MgS2Zr in P4/mmm; r2SCAN meta-GGA; energy of formation: -1.49 eV/atom
H4TcTh in P-6m2; r2SCAN meta-GGA; volume: 10.1 Å³/atom